First-principles data

Sr<sub>5</sub>CaO<sub>6</sub> [C2/m] was studied in GGA-PBEsol, where its atomic volume equals 16.3 A^3/atom.
Within r2SCAN meta-GGA, Ba<sub>3</sub>In<sub>4</sub>O<sub>9</sub> [R-3] (at the lattice parameters of Ba<sub>3</sub>Sc<sub>4</sub>O<sub>9</sub>) is found to have a theoretical smallest direct gap of 2.656 eV.
Within r2SCAN meta-GGA, Sc<sub>2</sub>SiTe [R3m] (at the lattice parameters of Sc<sub>2</sub>GeTe) is found to have a theoretical E<sub>g</sub> of 0.00 eV.
SbTe [I4/mmm] was studied in HSE06 hybrid DFT, where its atomic volume equals 31.3 A^3/atom.
Within r2SCAN meta-GGA, HfPd<sub>5</sub>Zn [P4/mmm] is found to have a density of states within about 0.2 eV of the Fermi energy of 0.410 states/eV per atom.
Pt<sub>2</sub>Sn [I4/mmm] was studied in HSE06 hybrid DFT, where its density of states within about 0.2 eV of the Fermi energy equals 0.287 states/eV per atom and its mean magnitude of the group velocity on the Fermi surface equals 12.40 10⁵ m/s.
W<sub>2</sub>InSi<sub>3</sub> [P4mm] was studied in PET-OMat-S (machine-learned potential) (remark: without LO-TO splitting), where its top zone-centre optical mode equals 434 cm-1.
Within HSE06 hybrid DFT, RbCd<sub>4</sub>P<sub>2</sub>As [R-3m] is found to have a heat of formation of -0.29 eV/atom.
Within revTPSS, rock-salt InP (uniaxial strain ∥ [111]: -0.75%) is found to have a density of states within about 0.2 eV of the Fermi energy of 0.523 states/eV per atom, a mean magnitude of the group velocity on the Fermi surface of 7.164 10⁵ m/s, a strain-induced change in total energy of 0.384 meV atom⁻¹ and a tension-positive uniaxial stress of -0.610 GPa.
Within PET-MAD-S 1.6 (machine-learned potential), CsKGe<sub>2</sub>F<sub>6</sub> [Pm] (remark: without LO-TO splitting) is found to have a top zone-centre optical mode of 563 cm-1.
Sn2Si3C4Ge [P3m1] (+0.5% uniaxial strain along [11-20]) was studied in r2SCAN meta-GGA, where its lowest Γ-point phonon frequency excluding acoustic modes (imaginary reported as negative) equals 72.91 cm-1.
Mg<sub>2</sub>SeTe [R-3m] (under biaxial strain of -1.6% in the (0001) plane) was studied in GGA-PBEsol, where its strain-induced change in total energy equals 4.961 meV atom⁻¹ and its mean in-plane normal stress in the tension-positive convention equals -1.982 GPa.
HfMo<sub>3</sub>N<sub>4</sub> [I4/mmm] was studied in BEEF-vdW, where its atomic volume equals 10.6 A^3/atom.
Within HSE06 hybrid DFT, HfMo2N [P4/nmm] is found to have an atomic volume of 13.6 A^3/atom.
AgLiAl<sub>2</sub>Se<sub>4</sub> [I-4] was studied in HSE06 hybrid DFT, where its theoretical E<sub>g</sub> equals 3.12 eV.
Within r2SCAN meta-GGA, Pd<sub>3</sub>Al [P4/mbm] is found to have a heat of formation of -0.65 eV/atom.